Simulation summary

1. Ti$_{2}$ZrVGe$_{2}$Si$_{6}$ (C222): r²SCAN formation energy per atom -0.42 eV/atom